Computed values

(111) cleavage with Sn replacing Rh atoms at the fracture plane in metallic rhodium (Fm3̄m, No. 225) (Sn coverage 4.0 atoms nm⁻² or 1 per 4 primitive 1×1 cells, no net cell charge, cleavage through a 2.19 Å interlayer gap) was studied in r2SCAN+rVV10 on r2SCAN geometries (remark: not checked against measurements), where its change in unrelaxed cleavage energy per Sn atom with respect to the pristine crystal equals -1.05 eV, its peak cohesive stress in unrelaxed cleavage, approximated by the stress at r2SCAN's peak-stress opening equals 32.4 GPa and its relative change in cohesive strength vs. the pure crystal (estimated at the r2SCAN peak-stress separation) equals -12.7 %.
Within DFT (r2SCAN), (111) cleavage with Sn replacing Cu atoms at the fracture plane in copper (Fm3̄m, No. 225) (Sn coverage 9.04 atoms nm⁻² or 1 per 2 primitive 1×1 cells, no net cell charge, cleavage through a 2.06 Å interlayer gap) (remark: not checked against measurements; the guests by themselves already part the crystal) is found to have a change in unrelaxed cleavage energy per Sn atom with respect to the pristine crystal of -1.25 eV, a σ_max of the rigid traction–separation curve of 8.81 GPa and a relative change in cohesive strength (peak traction) vs. the pure crystal of -60.4 %.